Simulation summary

formula; system; functional; theoretical energy gap [eV]
AuBr; sheet; HSEsol; 2.96